Calculated properties

With PBEsol, we obtain for monoclinic Ag2Ca3F8 (#10) a volume of 17.8 Å³/atom. With rVV10, we obtain for W-site Pb (site 2 of 2) in monoclinic tungsten trioxide (#14) (sublattice concentration 1/8) (remark: doubtful: the moment doesn't fit the electron count, so bands are partly filled on this k-mesh) a net spin moment of the cell of 1.581 μB and a largest spin moment on one atom of 0.135 μB. With PET-OMat-S+D3(BJ) (machine-learned potential), we obtain for Cd2Si2SbPAs2 (C2) a volume of 24.4 Å³/atom. Calculations on Sr-site Ca in trigonal Nb3Sr2KO9 (#164) (sublattice concentration 1/4) with PBEsol yield a density of states within about 0.4 eV of the Fermi level of 0.210 states/eV per atom. With r²SCAN+D3(BJ)-ATM, we obtain for Ge-site Si in hexagonal Cu3Ca2Ge (#194) (sublattice concentration 1/6) a substitution energy of 0.09 eV. Calculations on orthorhombic Co5FeMn6 (#71) with r²SCAN (remark: doubtful: the cell isn't fully relaxed) yield a formation energy of -0.11 eV/atom. Calculations on a neutral Se-on-Cu antisite in Cu2SiSe3 (Imm2) (30-atom cell, from the pure elements) with HSE06 (remark: doubtful: it includes the strain energy of another functional's geometry) yield a formation energy of 2.79 eV. With r²SCAN, we obtain for monoclinic Mo2Ba4S7O (#12) a volume of 23.8 Å³/atom. Calculations on the (1 0 0) face of tetragonal AlCo2U2 (#127) (3.5 Å thick film) with PBEsol+SOC yield a surface energy of 2.32 J/m2. Calculations on tetragonal Co2HoSi2 (#139) with r²SCAN yield a volume of 14.3 Å³/atom. With HSE06, we obtain for Al-site Pb (site 2 of 3) in monoclinic Al3Ga3In2P8 (#6) (sublattice concentration 1/6) a computed widest gap near the Fermi level of 0.645 eV and a computed gap between filled and empty levels of 0.000 eV. With HSE06+D3(BJ), we obtain for Ta-site vanadium in rhombohedral W2Ta2O11 (#166) (sublattice concentration 1/4) a computed widest gap near the Fermi level of 2.651 eV and a computed gap between filled and empty levels of 2.651 eV.